Computed values

According to r2SCAN+SOC, BaGe4Ni2SrZn2 in #21 (at 4 GPa) has a density of states within about 0.2 eV of the Fermi level of 0.458 states/eV per atom. According to DFT-PBEsol, B19 CdMg has a bulk modulus of 51 GPa. At the DFT-HSE06 level, MgTiIrAl in F-43m shows a formation energy of -0.8 eV per atom. According to DFT-r2SCAN, Al3BNP3 in #8 (+1% biaxial strain in the (010) plane) has a longest distance from B to its first shell of neighbours of 1.631 Å and a strain normal to the (010) plane of -0.531 %. According to r2SCAN+rVV10, CrHfN in #129 (-1% uniaxial strain along [001]) has a volume of 12 Å³ per atom. According to DFT-PBEsol, BaNiO6SbSr in #216 (+2% biaxial strain in the (001) plane) (remark: doubtful: the average over energy may be far from the value at the Fermi level itself, and can even change the other way) has a density of states within about 0.2 eV of the Fermi level of 0.235 states/eV per atom. According to DFT-HSE06, Al3CoW4 in #8 (on the lattice of Ti4CoAl3) has a calculated band gap of 0.0 eV. At the vdW-DF2 level, O2S in #136 shows a density of states within about 0.2 eV of the Fermi level of 0.125 states/eV per atom and an energy relative to the Aea2 structure of 953.5 meV/atom. At the rev-vdW-DF2 level, BiO12Sb7 in #1 shows a lattice constant a of 5.655 Å, a lattice constant b of 7.303 Å, a lattice constant c of 8.330 Å, a density of 6.476 g/cm³ and a mean distance to the nearest neighbour of 2.062 Å. According to DFT-HSE06, Cs5F4H in #12 has a calculated band gap of 4.7 eV. According to DFT-HSE06, Y2Ni3 in Cmce has a calculated band gap of 0.0 eV. According to PET-MAD-S 1.6 (machine-learned potential), Lu5Se4S in I4/mmm has a volume of 22 Å³ per atom. At the SG4 level, As3GeZr2 in #115 shows a volume of 18 Å³ per atom. At the DFT-HSE06 level, CuMo8 in I4/mmm (on the lattice of TiMo8) shows a calculated band gap of 0.0 eV. According to LDA+SOC, AsMnTi in #189 (spins up-up-down) (remark: doubtful: the average over energy may be far from the value at the Fermi level itself, and can even change the other way) has a density of states within about 0.2 eV of the Fermi level of 0.657 states/eV per atom. At the DFT-r2SCAN level, C2GaMo3 in #194 shows a formation energy of -0.1 eV per atom.